Calculated properties

With DFT (r2SCAN), we obtain for Sc5Mg2Pd2In [P4/mbm] a mean Bader charge on scandium atoms of 1.37 e, a mean Bader charge on magnesium atoms of 0.59 e, a mean Bader charge on palladium atoms of -2.91 e and a mean Bader charge on indium atoms of -2.22 e.